Computed values

1. Hf3NbAl2C2 (space group P3m1), neutral C interstitial, 32-atom cell, from the pure elements: MS2 (remark: doubtful: it includes the strain energy of another functional's geometry) energy of formation 1.23 eV
2. tetragonal Ba$_2$MgAu$_4$Si$_3$ (space group #115), neutral Si vacancy defect (Vac$_\text{Si}$) (4-fold site), 40-atom cell, from the pure elements: DFT (r2SCAN) energy of formation 1.01 eV
3. rhombohedral CdHgSTe (space group #160), neutral Te vacancy defect (Vac$_\text{Te}$) (next to 3 Cd and 1 Hg), 32-atom cell, from the pure elements: DFT (r2SCAN) energy of formation 1.43 eV
4. triclinic PtPd$_8$As$_2$ (space group #2), neutral Pd vacancy defect (Vac$_\text{Pd}$) (next to 2 As), 33-atom cell, from the pure elements: MACE-MPA-0 (machine-learned potential) energy of formation 0.87 eV
5. trigonal Ga$_3$AlN$_3$P (space group #156), neutral Ga vacancy defect (Vac$_\text{Ga}$) (site 4 of 6), 48-atom cell, from the pure elements: DFT (LDA) (remark: doubtful: it includes the strain energy of another functional's geometry) energy of formation 5.64 eV
6. hexagonal YNi$_3$AlB (space group #191), neutral Y vacancy defect (Vac$_\text{Y}$) (next to 6 Al, 12 Ni and 2 Y), 36-atom cell, from the pure elements: MACE-MPA-0 (machine-learned potential) energy of formation 1.44 eV
7. orthorhombic SnSi$_3$C$_2$Ge$_2$ (space group #42), neutral Si interstitial (Si$_\text{i}$), 32-atom cell, from the pure elements: DFT (r2SCAN) (remark: doubtful: the cells may differ in a second way, such as a distortion that only some of them made, so their differences needn't come from the stated change) energy of formation 2.17 eV
8. Ga5NPAs3 (space group Cm), neutral Ga vacancy (site 2 of 5), 30-atom cell, from the pure elements: MS1 (remark: doubtful: it includes the strain energy of another functional's geometry) energy of formation 3.53 eV
9. cubic MgIrRhAl (space group #216), neutral Ir-on-Rh antisite (Ir$_\text{Rh}$), 32-atom cell, from the pure elements: DFT (PBEsol) energy of formation 0.35 eV
10. rhombohedral HgZn$_3$S$_3$Se (space group #160), neutral Zn-on-Hg antisite (Zn$_\text{Hg}$), 32-atom cell, from the pure elements: OFR2 (remark: doubtful: it includes the strain energy of another functional's geometry) energy of formation -1.32 eV
11. monoclinic YHf$_5$N$_6$ (space group #12), neutral Hf vacancy defect (Vac$_\text{Hf}$) (site 2 of 3), 36-atom cell, from the pure elements: DFT (r2SCAN) (remark: doubtful) energy of formation 1.48 eV
12. B2 W$_{0.5}$Mo$_{0.5}$, neutral W vacancy defect (Vac$_\text{W}$), 32-atom cell, Mo-rich: DFT (PBEsol) energy of formation 3.15 eV
13. monoclinic Y$_3$Ru$_3$Zn$_8$ (space group #12), neutral Ru interstitial (Ru$_\text{i}$), 28-atom cell, from the pure elements: optB88-vdW (remark: doubtful: it includes the strain energy of another functional's geometry) energy of formation 1.16 eV
14. hexagonal Ti$_3$PtC$_2$ (space group #194), neutral C interstitial (C$_\text{i}$), 48-atom cell, from the pure elements: MACE-MPA-0 (machine-learned potential) energy of formation 1.10 eV
15. trigonal HgZn$_2$STe$_2$ (space group #156), neutral Te vacancy defect (Vac$_\text{Te}$) (next to 3 Hg and 1 Zn), 24-atom cell, from the pure elements: DFT (LDA) energy of formation 0.92 eV
16. triclinic ordered Ta$_{0.25}$Nb$_{0.75}$P (space group #1), neutral P vacancy defect (Vac$_\text{P}$) (site 3 of 5), 32-atom cell, from the pure elements: r²SCAN+SOC (remark: doubtful: it includes the strain energy of another functional's geometry) energy of formation 4.44 eV
17. tetragonal FePtNi (space group #99), neutral Fe-on-Pt antisite (Fe$_\text{Pt}$) (next to 5 Ni and 8 Pt), 24-atom cell, from the pure elements: optB86b-vdW (remark: doubtful: it includes the strain energy of another functional's geometry) energy of formation -0.08 eV
18. In5Sn2Bi4 (space group P2/m), neutral In vacancy (site 2 of 3), 33-atom cell, from the pure elements: PBEsol+D3(BJ) (remark: doubtful: it includes the strain energy of another functional's geometry) energy of formation 0.65 eV
19. triclinic TiCoNi$_4$Al$_4$ (space group #1), neutral Ni vacancy defect (Vac$_\text{Ni}$) (next to 6 Al and 2 Ti), 30-atom cell, from the pure elements: DFT (r2SCAN) energy of formation 1.31 eV
20. ZrTiSi (space group P4/nmm), neutral Zr-on-Ti antisite, 24-atom cell, from the pure elements: DFT (PBEsol) energy of formation 0.45 eV
21. orthorhombic GaAl$_2$As$_3$ (space group #36), neutral Ga vacancy defect (Vac$_\text{Ga}$), 72-atom cell, from the pure elements: r²SCAN+D4 (remark: doubtful: it includes the strain energy of another functional's geometry) energy of formation 4.17 eV
22. Hf5ZrN5 (space group C2/m), neutral Hf vacancy (site 3 of 3), 33-atom cell, from the pure elements: DFT (r2SCAN) energy of formation 2.71 eV
23. tetragonal Mg$_6$LaSc (space group #123), neutral Sc-on-Mg antisite (Sc$_\text{Mg}$) (next to 2 La, 10 Mg and 2 Sc), 32-atom cell, from the pure elements: hybrid DFT (HSE06) (remark: doubtful: it includes the strain energy of another functional's geometry) energy of formation 0.64 eV
24. monoclinic Sr$_2$InAs$_2$ (space group #9), neutral In vacancy defect (Vac$_\text{In}$), 30-atom cell, from the pure elements: DFT (r2SCAN) energy of formation -0.37 eV
25. monoclinic SnSi$_4$C$_2$Ge$_3$ (space group #8), neutral Ge-on-C antisite (Ge$_\text{C}$), 30-atom cell, from the pure elements: PET-OMat-S (machine-learned potential) energy of formation -0.52 eV
26. tetragonal PtAu$_4$ (space group #87), neutral Au-on-Pt antisite (Au$_\text{Pt}$), 30-atom cell, Pt-rich: SevenNet-l3i5 (machine-learned potential) energy of formation -0.48 eV
27. orthorhombic FeZnSnO$_4$ (space group #74), neutral Ar interstitial defect (Ar$_\text{i}$), 28-atom cell, from the pure elements: DFT (r2SCAN) energy of formation 6.38 eV
28. tetragonal BaPt$_2$Ga$_2$ (space group #129), neutral Ga vacancy defect (Vac$_\text{Ga}$) (5-fold site), 30-atom cell, from the pure elements: BEEF-vdW (remark: doubtful: it includes the strain energy of another functional's geometry) energy of formation 1.26 eV
29. orthorhombic ordered NbAs$_{0.375}$P$_{0.625}$ (space group #35), neutral P vacancy defect (Vac$_\text{P}$) (site 1 of 3), 32-atom cell, from the pure elements: DFT (PBEsol) energy of formation 4.53 eV
30. monoclinic Cd$_4$Hg$_2$Se$_3$Te$_3$ (space group #6), neutral Hg vacancy defect (Vac$_\text{Hg}$) (site 2 of 2), 24-atom cell, from the pure elements: optPBE-vdW (remark: doubtful: it includes the strain energy of another functional's geometry) energy of formation 1.04 eV
31. HfZrGe2As2 (space group P4mm), neutral Xe interstitial, 24-atom cell, from the pure elements: SevenNet-l3i5 (machine-learned potential) energy of formation 8.56 eV
32. rhombohedral Bi$_2$AsSe (space group #166), neutral As-on-Bi antisite (As$_\text{Bi}$), 28-atom cell, from the pure elements: DFT (LDA) energy of formation 0.39 eV